Simulation summary

TPSS run on HfSnS3Se (No. 156), As_{S} center (site 2 of 3), 1 in every 12 substituted (remark: doubtful: it includes the strain energy of another functional's geometry) finished: substitution energy E_sub = 2.7 eV
GGA-PBEsol run on IrCuAl4 (No. 97), Zn_{Al} center, 1 in every 16 substituted finished: substitution energy E_sub = 0.6 eV